First-principles data

compound & space group & system & functional & density of states N(E) averaged over approximately E$_{F}$ ± 0.4 eV [states/eV per atom] & strain energy E$_{s}$ [meV/atom] & uniaxial tensile stress (negative in compression) [GPa] \\
\hline
Pd$_{3}$Ni$_{5}$Si$_{8}$ & Cm, no. 8 & ε = +3% along [001], all other strain components zero & LDA & 0.290 & 10.65 & 8.654 \\